First-principles data

RPBE on r2SCAN+rVV10 geometries predicts that one Pt atom on free-standing pristine monolayer 1H-MoS2, at 2% biaxial tension (remark: the same calculation in r2SCAN+rVV10 missed its lab check) has an E_bind at the most favourable binding site, free-atom reference, positive when bound of 2.29 eV and a transition-state energy relative to the isolated atom, for passage through the sheet of 1.36 eV.
GGA-PBEsol gives indium replacing copper at the 60-degree (1/2)⟨110⟩ dislocation in Cu (#225) (Burgers vector 1/2⟨110⟩, line along ⟨110⟩, glide plane (111), one defect per 7.6 Å of line) a nearest-neighbor distance of In at the dislocation core of 2.56 angstrom, a q_Löwdin(In) at the dislocation core of -1.44 e, a distance of the lowest-energy site from the dislocation core centre of 3.5 angstrom and an excess Voronoi volume of the lowest-energy site, evaluated in the undecorated dislocation core of 5.9 %.
GGA-PBEsol gives interstitial vanadium diffusion in diamond cubic Si (#227) (path: the lowest for long-range travel, charge +2) (remark: the same calculation in r2SCAN missed its lab check) a volume of migration, defined as +∂E_m/∂p of 8.8 Å3, a minimum ∂E_m/∂ε_biax over orientations, (001) plane, tensile strain positive of -64 meV/%, a highest slope of migration energy vs. tensile biaxial strain in the (001) plane among hop orientations of -58 meV/%, a smallest signed change in migration barrier per unit tensile strain over all orientations, uniaxial stress along [110] of -42 meV/% and a (∂E_m/∂ε)_max over orientations, uniaxial stress along [110], tension positive of -12 meV/%.
r2SCAN + Landauer transport predicts that the Σ73 (11 -3 4)[11-2] symmetric tilt grain boundary in bcc Mo (remark: this method missed its lab check; may not be converged) has an area-specific resistance of 1.01 fΩ m², a R̄ of 55.3 % and an area-normalized Landauer conductance of 0.5452 ×10¹⁵ S/m².